DFT results

crystal, symmetry, theory, ⟨d⟩ from the Y site to its 6 NNs [Å]
monoclinic ScYGaN3, C2/c, PBE, 2.359